{"compound": "WSeTe", "space_group": "Pm", "system": "sheet, 1 layer", "method": "r²SCAN+D3(BJ)", "E_vac − E_CBM [eV]": 3.66}
{"compound": "SnNbS₂Se₂", "space_group": "#8", "system": "freestanding sheet, 2-layer", "method": "LDA", "DOS within ~0.2 eV of EF [states/eV per atom]": 0.431}
{"compound": "RuTaN", "space_group": "#129", "system": "(100) face, film thickness 6.0 Å", "method": "PBE", "surface formation energy [J m⁻²]": 2.60}
{"compound": "Ni₂Si", "space_group": "#225", "system": "neutral vacant Si site, 24-atom simulation cell, Ni-rich chemical potentials", "method": "PBE", "defect formation energy [eV]": 1.43}
{"compound": "TiO₂", "space_group": "#62", "system": "N atom occupying an O lattice site (2-fold site), substituted fraction x = 1/16", "method": "MACE-MPA-0 (machine-learned potential)", "remark": "doubtful", "substitutional energy [eV]": 4.47}
{"compound": "Ti₂HfN₃", "space_group": "#71", "system": "(001) face, film thickness 13.9 Å", "method": "RPBE", "remark": "doubtful: it includes the strain energy of another functional's geometry", "surface formation energy [J m⁻²]": 2.50}
{"compound": "orthorhombic SnAg₃", "system": "(100) face, film thickness 4.8 Å", "method": "LDA", "surface formation energy [J m⁻²]": 0.91}
{"compound": "Ta2NbVN4", "space_group": "P3m1", "method": "PET-MAD-S 1.6 (machine-learned potential)", "ΔEf [eV/atom]": -1.26}